According to PBEsol, ScTiIr<sub>2</sub> [No. 65] has an average volume per atom of 15.4 Å³/atom.

According to HSE06, La<sub>3</sub>GaC [No. 221] has a Poisson's ratio (Hill) of 0.212, a polycrystalline longitudinal sound velocity of 4.424 km/s, a shear sound speed (polycrystalline) of 2.675 km/s and a θ<sub>D</sub> from the mean sound velocity of 289.6 K.

According to r²SCAN, Zn<sub>4</sub>InGaO<sub>7</sub> [No. 194] ((11-20) plane strained biaxially by -2.4%) (remark: without LO-TO splitting) has an ω<sub>max</sub>(Γ) of 666 cm^-1.

According to r2SCAN+SOC, Hf2W3VC6 [P3m1] has a theoretical electronic band gap of 0.00 eV.

According to r²SCAN, PtRu [No. 166] (fixed PtCu cell) has an electronic density of states near the Fermi level (within about 0.2 eV) of 1.151 states/eV per atom, a mean magnitude of the group velocity on the Fermi surface of 5.369 10⁵ m/s, a ħω_p (directional average) of 8.998 eV, an intraband plasma frequency ω<sub>p</sub> (E ∥ ab) of 8.829 eV, an unscreened plasma frequency along c of 9.327 eV and a ρ × λ (directional average) of 3.955 10⁻¹⁶ Ω m².

According to AM05, AgInTe2 [I-42d] has a lowest zone-center optical phonon frequency (negative if imaginary) of 31.57 cm^-1.

At the PBEsol+U level, Sr<sub>2</sub>Cu<sub>2</sub>SiGe [No. 187] shows a theoretical electronic band gap of 0.00 eV.

According to optPBE-vdW, HfVBr6 [P-31m] has a CBM effective mass of 0.97 m0.

According to HSE12+SOC, purple plague (AuAl<sub>2</sub>) has a theoretical electronic band gap of 0.00 eV. Experimentally, it has a band gap of 0 eV (a metal, no gap).

At the MS0 level, SrAlAgSn2 [I-4m2] (remark: doubtful: it includes the strain energy of another functional's geometry) shows a formation enthalpy of -0.36 eV atom⁻¹.

According to r²SCAN, GaAl<sub>2</sub>P<sub>2</sub>Sb [No. 119] (P = 1 GPa) has an average volume per atom of 22.9 Å³/atom.

At the MACE-MPA-0 (machine-learned potential) level, SrPtO<sub>3</sub> [No. 74] (remark: without LO-TO splitting) shows an ω<sub>max</sub>(Γ) of 517 cm^-1.

According to PET-OMat-S+D3(BJ) (machine-learned potential), Sr2SnI6 [C2/m] (+1.5% biaxial strain in the (001) plane) has a lowest zone-center optical phonon frequency (negative if imaginary) of 17.46 cm^-1.

According to PBEsol, ZnPt<sub>2</sub>In [No. 63] has a lowest zone-center optical phonon frequency (negative if imaginary) of 31.82 cm^-1.

At the PBEsol level, CuBiO<sub>2</sub> [No. 12] (remark: doubtful) shows an ε<sub>s</sub> of 28.0.

According to r²SCAN, KSc<sub>2</sub>NbO<sub>6</sub> [No. 146] (fixed KLu<sub>2</sub>NbO<sub>6</sub> cell) has a theoretical electronic band gap of 3.87 eV.

According to r²SCAN, AgHg<sub>2</sub>InSe<sub>4</sub> [No. 121] ((001) plane strained biaxially by -2%) (remark: without LO-TO splitting) has an ω<sub>max</sub>(Γ) of 203 cm^-1.

At the HSE06 level, KSnBr<sub>3</sub> [No. 161] shows a theoretical electronic band gap of 3.04 eV.

At the r²SCAN level, ordered Cd<sub>0.4</sub>Hg<sub>0.6</sub>Te [No. 160] shows an average volume per atom of 35.4 Å³/atom.

According to WC, Ru2Ge3 [P-4c2] has a theoretical electronic band gap of 0.33 eV. Experimentally, it has a band gap of 0.34 eV (high-temperature, thermal gap).

According to r2SCAN+SOC, C54-TiSi<sub>2</sub> has an electronic density of states near the Fermi level (within about 0.2 eV) of 0.345 states/eV per atom.

According to PBEsol, V3CrB8 [P6/mmm] has a formation enthalpy of -0.70 eV atom⁻¹.

According to GAM, Co4Al5Si3 [P-43m] has a formation enthalpy of -0.03 eV atom⁻¹.

At the r²SCAN level, YScAl2N4 [P2/m] (+1.2% biaxial strain in the (001) plane) shows an average volume per atom of 10.9 Å³/atom.